crystal	case	functional	remark	binding energy to a neighboring Hf vacancy (positive = attractive) [eV]	jump barrier into an adjacent hafnium vacancy [eV]	ΔQ relative to Hf self-diffusion (ΔEm − Eb, vacancy mechanism, Eb > 0 for attraction) [eV]
substitutional Li on the Hf site in amorphous Hf₄₁Si₁₁N₄₈	site-averaged	RPBE on r2SCAN geometries	not checked against measurements; a learned potential made the glass; sites were chosen for an easy hop of the host's atom	-0.63	0.20	-0.99